{"formula": "hexagonal tantalum(III) nitride (TaN)", "sg": "P-6m2", "case": "I in an interstitial position (I_{i}), lowest-energy I defect, I replaces N by kick-out, CN = 4 N + 6 Ta, off-lattice displacement of host N", "xc": "r2SCAN", "d_min(I-N) [angstrom]": 2.29, "d_min(I-Ta) [angstrom]": 2.42, "distance from I to the nearest ideal N lattice site (vacant) [angstrom]": 0.06}